Calculated properties

At the LDA on r²SCAN+rVV10 geometries level, a free-standing (001) film of 6 cation layers cut from θ (C2/m) Al2O3 (indexed on a 11.8 × 2.9 × 5.6 Å cell, 2×1 cell, with 2 HF taken up on each face per 34 Å² cell) (remark: not checked against measurements; sensitive to the arrangement of H) shows a magnitude of the difference between its faces' vacuum levels of 0.00 eV.
According to HSE06 on r²SCAN geometries, an O atom (bonded to 1 In, 1 Ga and 1 Zn; 2.43 Å from the defect) at an O vacancy holding one H (charge +1; as H on metal; the missing O was bonded to 2 In and 1 Zn; nearest metals In at 1.9 Å, Zn at 2.3 Å, In at 2.6 Å, Ga at 2.9 Å and Ga at 3.3 Å) in amorphous indium gallium zinc oxide with an atomic ratio of In:Ga:Zn = 3:2:1 (remark: such values missed their lab check; a learned potential made the glass; includes a lasting rearrangement of the glass) has a quadrupole coupling C_Q of ¹⁷O of 5.84 MHz.
At the rev-vdW-DF2 level, the reaction 1/2 IrAl(s) + Al(C2H5)3(g) → 1/2 IrAl3(s) + 9/4 C(s) + 15/4 CH4(g) (remark: this method missed its lab check, putting depositions too far uphill) shows an electronic reaction energy of -2.57 eV, a reaction free energy with each gas at 1 bar (200 °C) of -4.08 eV, a reaction free energy with each gas at 1 bar (300 °C) of -4.36 eV and a reaction free energy with each gas at 1 bar (400 °C) of -4.63 eV.
According to LAK on r²SCAN geometries, an O atom (bonded to 3 In and 1 Zn at 2.10 to 2.46 Å) in amorphous ternary oxide containing indium and zinc in a mole ratio of 5 to 1 (quenched structure 2, no defects) (remark: such values missed their lab check; a learned potential made the glass) has a quadrupole coupling C_Q of ¹⁷O of 2.22 MHz.
According to HSE06 on r²SCAN geometries, an O atom (bonded to 2 In and 1 Ga; 3.36 Å from the defect) at an O vacancy holding one H (charge -1; as H on metal; the missing O was bonded to 4 Zn; nearest metals Zn at 1.5 Å, Zn at 1.7 Å, In at 2.1 Å, Zn at 2.7 Å and Zn at 3.3 Å) in amorphous indium gallium zinc oxide with an atomic ratio of In:Ga:Zn = 1:1:4 (remark: such values missed their lab check; a learned potential made the glass; it may ionize in a larger cell; metals trap two of the electrons, and in HSE06 such forms are almost never as stable as charge +1) has a quadrupole coupling C_Q of ¹⁷O of 4.98 MHz.
According to transition-state theory on rev-vdW-DF2//r²SCAN+rVV10, the reaction O-H* + Ru(chd)(CO)3 → O-Ru(CO)3(chd·H)* (Ru(chd)(CO)3 = tricarbonyl(1,3-cyclohexadiene)ruthenium) at a full inhibitor layer of acetic acid (bound by AcOH + OH* → C2H3O2* + H2O; 0.7 per nm²) on methylated amorphous SiO2 (a model of SiOCH), with 2.8 Si-CH3 and 1.4 OH per nm² (1.45 nm² cell, gas at 10 Pa) (remark: not checked against measurements; a higher saddle may lie on the way; an unconfirmed saddle; one patch of a glass that a learned potential made; the product can fall back, so it assumes a further step that takes 1 s; the slab may have a lower form; with estimated vibrations) has a log10 of the net rate per site in s⁻¹, ignoring competing reactions (150 °C) of -40.0, a log10 of the net rate per site in s⁻¹, ignoring competing reactions (250 °C) of -35.4 and a log10 of the net rate per site in s⁻¹, ignoring competing reactions (350 °C) of -32.2.
According to CCSD(T)//ωB97X-D3(BJ), the gas-phase dissociative ionization e⁻ + BCl(NEtMe) → BCl⁺ + NEtMe + 2 e⁻ (remark: not checked against measurements) has a thermochemical threshold energy at 0 K of 13.54 eV.
According to ωB97M-V//ωB97X-D3(BJ), the gas-phase dissociation SnH3(OSiMe3)⁺ → SnH3⁺ + OSiMe3 (remark: not checked against measurements) has a dissociation energy at 0 K of 2.73 eV.
At the r²SCAN (VASP) level, potassium interstitial at an intrinsic-type stacking fault with (111) fault plane in elemental silicon (space group Fd-3m) (charge state +1) shows a Bader charge of K (on the lowest site in the fault) of 0.6 e, a shortest K-Si distance (on the lowest site in the fault) of 2.696 Å, a Bader charge of K (far from the fault) of 0.5 e and a shortest K-Si distance (far from the fault) of 2.586 Å.
At the DD-r²SCAN level, an osmium dopant on a hafnium site in monoclinic hafnium(IV) oxide (space group P2_1/c) (N↑ − N↓ equivalent to 0 μB at q = -2 and 1 μB at q = -3) (remark: a lower electronic state was found; one charge is never the lowest (negative U); such values missed their lab check) shows a relaxation energy (charge -2, from the geometry of charge -3) of 2.28 eV.
At the ωB97M-V/C-PCM//B3LYP-D4 level, the aqueous oxidation of the Si-Si bond of Si(OH)3-SiH3 (a cluster model of silicon) by HO2⁻ (3 further explicit waters, etchant at 1 mol/L, multistep oxidation) (remark: this method missed its lab check) shows a Gibbs energy of the reactant complex relative to the separated reactants (25 °C) of -17.3 kJ/mol, a Gibbs energy of the first transition state relative to the separated reactants (Si-O forms, 25 °C) of 9.6 kJ/mol, a Gibbs energy of the intermediate relative to the separated reactants (adduct, 25 °C) of -5.2 kJ/mol, a Gibbs energy of the second transition state relative to the separated reactants (Si-O forms, Si-Si breaks, O-O breaks and H transfer, 25 °C) of 10.0 kJ/mol and a Gibbs energy of the product complex relative to the separated reactants (25 °C) of -567.3 kJ/mol.
At the r²SCAN molecular dynamics level, the recoil ejection of Al from the surface of bare (111) face of Al (kick 25° from the outward normal at a random open azimuth to the Al atom, which has 9 Al-Al bonds to the surface and is outermost, 0.83 nm² cell at 0 K) (remark: this method missed its lab check on differences between elements' cohesive energies) shows a threshold recoil energy of 5.15 eV and a ratio of the threshold recoil energy to the frozen-atom removal energy of 1.23.